First-principles data

| Crystal | Symmetry | System | Method | Remark | Result |
|---|---|---|---|---|---|
| Al atom inserted into amorphous Ta₃₉Al₁₄N₄₇ | - | relaxation started from the biggest holes in the network, averaged over sites | r2SCAN | not checked against measurements; a learned potential made the glass | E_sol vs. bulk Al 0.86 eV |
| cubic NiAl (nickel monoaluminide) | Pm3̄m, no. 221 | bound F–vacancy pair, with the vacancy on the Al site,, F with 2 Al neighbors, one Ni vacates its site to form the antisite Ni_Al, incl. vacancy formation, μ_F from F₂(g), μ_Al from pure Al | RPBE on rescaled r2SCAN geometries | not checked against measurements | solution energy E_sol excluding zero-point energy 0.57 eV; impurity solution energy after r2SCAN zero-point correction 0.58 eV |
| hexagonal TaSi₂ (tantalum disilicide) | P6₂22, no. 180 | Ru at an interstitial site | r2SCAN | not checked against measurements | impurity formation energy of Ru with μ_Ru = E_bulk(Ru) 2.75 eV |
| tetragonal MoSi₂ (molybdenum disilicide) | I4/mmm, no. 139 | Cu at an interstitial site | optB86b-vdW on r2SCAN geometries | not checked against measurements; may not be converged with the cell's size | impurity formation energy of Cu with μ_Cu = E_bulk(Cu) 3.00 eV |
| tetragonal AlTiN₂ | I4₁/amd, no. 141 | bound H–vacancy pair, with the vacancy on the Al site,, H with 1 NN N, one host atom moved: Ti_Ti → Ti_Al, incl. E_f of the vacancy, H relative to H₂(g), removed Al relative to pure Al | RPBE on rescaled r2SCAN geometries | not checked against measurements | solution energy E_sol excluding zero-point energy 1.22 eV; impurity solution energy after r2SCAN zero-point correction 1.39 eV |
| porous low-k organosilicate glass (SiCOH) with two methyl groups per three Si atoms (simulated as Si₂₇C₁₈O₄₅H₅₄) | - | one CO2 molecule, most favorable site in one cell, center to nearest glass atom 2.99 Å before insertion, shortest contact after insertion 2.53 Å for O–H | r2SCAN on r2SCAN+rVV10 geometries | not checked against measurements; the glass is a bond-switching model | solution energy (relative to the free gas, negative if bound) -0.24 eV |
| trigonal Ta₂N (ditantalum nitride) | P3̄1m, no. 162 | substitutional Co impurity at the Ta site | optB86b-vdW on r2SCAN geometries | not checked against measurements | solution energy of Co relative to bulk Co and bulk Ta 2.35 eV |
| Mo atom inserted into amorphous HfAl₂O₅ | - | charge state q = +1, electron chemical potential at midgap, average over the cells' most stable sites | HSE06 on r2SCAN geometries | not checked against measurements; a learned potential made the glass; charge or spin leaves the guest in some cells; the glass settled further in some cells | solution energy relative to a free Mo atom -2.14 eV |
| Re atom inserted into amorphous TaN | - | relaxation started from the biggest holes in the network, averaged over sites | RPBE on r2SCAN geometries | not checked against measurements; a learned potential made the glass; the glass settled further at some sites | E_sol vs. bulk Re 1.49 eV |
| cubic RuAl (ruthenium aluminide) | Pm3̄m, no. 221 | substitutional Pt impurity at the Al site | RPBE on r2SCAN geometries | not checked against measurements | solution energy of Pt relative to bulk Pt and bulk Al 1.73 eV |
| cubic TiN (titanium nitride) | Fm3̄m, no. 225 | bound S–vacancy pair, with the vacancy on the Ti site,, S coordinated by 2 N, vacancy formation energy included, S from H₂S releasing H₂, removed Ti referenced to elemental Ti | r2SCAN+rVV10 on rescaled r2SCAN geometries | not checked against measurements | solution energy E_sol excluding zero-point energy 8.44 eV; impurity solution energy after r2SCAN zero-point correction 8.37 eV |
| cubic AlIr | Pm3̄m, no. 221 | S at an interstitial site, lowest-energy site, S coordinated by 2 Al and 3 Ir, relative to gas-phase S₂ | r2SCAN+rVV10 on rescaled r2SCAN geometries | not checked against measurements; the real crystal is probably full of vacancies, unlike this ideal one; the small cell strains the interstitial, raising its energy | solution energy E_sol excluding zero-point energy 6.17 eV; impurity solution energy after r2SCAN zero-point correction 6.23 eV |